DFT results

CH_Se in free-standing monolayer 1T-PtSe2 | r²SCAN+rVV10 (remark: a lower bound, as the guest's own compounds aren't counted; not checked against measurements) | ΔH_f of the neutral defect, Pt-rich, C referenced to graphite and H to H2 gas: 2.57 eV | ΔH_f of the neutral defect, Se-rich, C referenced to graphite and H to H2 gas: 3.10 eV
Ag on W's site in free-standing monolayer 2H-WS2 | r²SCAN+rVV10 (remark: not checked against measurements) | neutral defect formation energy E_f with respect to fcc silver and bcc tungsten: 6.57 eV
free-standing hexagonal BN monolayer with one N atom replaced by Ni | HSE06 (remark: a hybrid suits the metal reservoir poorly; not checked against measurements) | formation energy when neutral (from fcc Ni and N2 gas): 7.65 eV
Cr on Mo's site beside a vacancy of Se in free-standing monolayer 2H-MoSe2 | HSE06 (remark: a hybrid suits the metal reservoir poorly; a lower bound, as the guest's own compounds aren't counted; not checked against measurements) | E_f (q = 0, Mo-rich, μ_Cr = μ(bcc Cr)): 2.68 eV | E_f (q = 0, Se-rich, μ_Cr = μ(bcc Cr)): 1.52 eV